DFT results

PbGeC$_2$ (P$\bar{4}$m2) by DFT (LDA) → electron band mass 0.10 m0